Within HSE06, a vacancy of Ga next to a vacancy of P in zinc-blende GaP (F-43m) (charge +2, spin 1, about Cs symmetry, nucleus: P with 3 Ga at 2.35 to 2.36 Å, 3.67 Å from the atom with the most spin, mean of 2 alike) (remark: the isotropic part lacks core polarization) is found to have a principal ³¹P hyperfine value (smallest in size) of 181 MHz, a principal ³¹P hyperfine value (middle in size) of 183 MHz and a principal ³¹P hyperfine value (largest in size) of 392 MHz.